First-principles data

According to LAK with a full core hole on r2SCAN geometries, an O atom (neighbours In at 2.06 Å (which has 6 O), In at 2.07 Å (5 O), In at 2.09 Å (5 O)) in amorphous phase of InGaZnO4 (3 K/ps quench) (quenched sample no. 2, free of defects, convolved with a 1 eV broadening function, energies calibrated on the observed peak of ZnO) (remark: not checked against measurements; a learned potential made the glass) has a X-ray absorption cross-section σ at O K-edge peak 1 of 5 of 0.69 Mb, a X-ray absorption cross-section σ at the 2nd of 5 O K-edge peaks of 0.84 Mb, an O K-edge XANES intensity at the top of peak 3 of 5 (as a cross section) of 0.88 Mb, an O K-edge NEXAFS peak height (absolute cross section, 4th of 5 peaks) of 0.45 Mb and an O K-edge NEXAFS peak height (absolute cross section, 5th of 5 peaks) of 0.37 Mb.